DFT-r2SCAN run on TaFe (0001) surface [R-3m] finished: surface formation energy = 2.82 J m⁻²
r²SCAN+rVV10 run on Zr4Zn2N (210) surface [Fd-3m] finished: surface formation energy = 2.30 J m⁻²
DFT-r2SCAN run on Zr2Ti3Ge4 [Pnma], (001) surface finished: surface formation energy = 2.02 J m⁻²
r²SCAN+rVV10 run on InTa2Se4 (010) surface [Imm2] finished: surface formation energy = 0.19 J m⁻²
DFT-r2SCAN run on TiSn2 (001) surface [Fddd] finished: surface formation energy = 0.92 J m⁻²
DFT-r2SCAN run on Fe2CoSn [F-43m], (331) surface finished: surface formation energy = 1.54 J m⁻²
DFT-r2SCAN run on ZrZn2In [P4/mmm], (100) surface finished: surface formation energy = 1.61 J m⁻²
r²SCAN+rVV10 run on Tl9SmTe6 (103) surface [I4/m] (remark: perhaps lowered by a distortion) finished: surface formation energy = 0.37 J m⁻²
DFT-r2SCAN run on Tl24PbHg7Br40 [I-4m2], (103) surface (remark: perhaps lowered by a distortion) finished: surface formation energy = 0.12 J m⁻²
r²SCAN+rVV10 run on HgCd2Te2Se (310) surface [Cmc2_1] finished: surface formation energy = 0.32 J m⁻²
r²SCAN+U+rVV10 run on CuMn2O5 (001) surface [C2/c] (remark: may be polar) finished: surface formation energy = 1.64 J m⁻²
DFT-r2SCAN run on Zr4Re3 (10-13) surface [P6/mmm] finished: surface formation energy = 2.29 J m⁻²
DFT-r2SCAN run on Pd8Au2Al (112) surface [C2/m] finished: surface formation energy = 1.40 J m⁻²
DFT-r2SCAN run on V6FeNi [Pm-3], (210) surface finished: surface formation energy = 2.94 J m⁻²
DFT-r2SCAN run on Co5Al3 (110) surface [Cmmm] finished: surface formation energy = 2.55 J m⁻²
r²SCAN+rVV10 run on Cu2SiTe3 (101) surface [Cc] (remark: may be polar) finished: surface formation energy = 0.52 J m⁻²
DFT-r2SCAN run on TiMo2B2 (301) surface [P4/mbm] finished: surface formation energy = 3.37 J m⁻²
DFT-r2SCAN run on K2ZrTe3 (11-1) surface [P2_1/m] finished: surface formation energy = 0.26 J m⁻²
r²SCAN+rVV10 run on SmInS3 (100) surface [Pnma] finished: surface formation energy = 0.49 J m⁻²
DFT-r2SCAN run on ScV3O9 (10-1) surface [C2/c] finished: surface formation energy = 0.71 J m⁻²
DFT-r2SCAN run on Be8Sn7GeAs16 (103) surface [I-4] (remark: may be polar) finished: surface formation energy = 0.92 J m⁻²
DFT-r2SCAN run on BiInTe (001) surface [Pnma] finished: surface formation energy = 0.27 J m⁻²
DFT-r2SCAN run on Mg2PtAl (0001) surface [P6_3/mmc] finished: surface formation energy = 0.88 J m⁻²
DFT-r2SCAN run on Zr3Ru3Ge2B (20-21) surface [P-62m] finished: surface formation energy = 2.20 J m⁻²
DFT-r2SCAN run on Ni6CuAl (111) surface [P4/mmm] finished: surface formation energy = 2.27 J m⁻²
DFT-r2SCAN run on La32SbN31 (100) surface [Pm-3m] finished: surface formation energy = 0.48 J m⁻²
DFT-r2SCAN run on Mn4FeGa [Cm], (001) surface finished: surface formation energy = 1.71 J m⁻²
DFT-r2SCAN run on Nb6GaSn (312) surface [Pm-3] finished: surface formation energy = 2.07 J m⁻²
r²SCAN+rVV10 run on Ca2CdZn2Se5 [I-4m2], (118) surface finished: surface formation energy = 0.53 J m⁻²
DFT-r2SCAN run on Zr2CoCuSn2 [I-42d], (001) surface, no spin (remark: may be polar) finished: surface formation energy = 1.88 J m⁻²
rev-vdW-DF2 run on ZrSe5 [Cmcm], (041) surface finished: surface formation energy = 0.26 J m⁻²
DFT-r2SCAN run on Mn4Fe3Al [Immm], (010) surface finished: surface formation energy = 2.10 J m⁻²